Q: What does vdW-DF-C09 give for the (010) surface of Ca2LaTaO6 (C2/m) (11.7 Å film)?
A: The ionization energy is 5.21 eV.

Task: estimate the HSE result for a (010)-cut slab of SrYAuSe3 (about 8 Å thick (on the ordered crystal's own axes), with Te for the outermost Se).
Answer: ionization energy 5.59 eV